First-principles data

When a polar-face SiO2/4H-SiC structure with one Si atom near the interface replaced by Sb (1.3 Å deep in 4H-SiC from interface 2, SiO2 on the (000-1) C face, 4-fold C-coordinated site) is calculated with HSE06 (remark: one site in one model; a metastable level; includes a wider rearrangement of the stack; not converged with the cell's size; this method missed its lab check), the (0/-1) charge transition level above the VBM of 4H-SiC is 0.85 eV, the E_CBM − ε(0/-1) in 4H-SiC is 2.28 eV, the ε(0/-1) − E_VBM, a-SiO2 is 3.22 eV and the thermodynamic transition level (0/-1), energy below the conduction band minimum of amorphous SiO2 is 4.25 eV.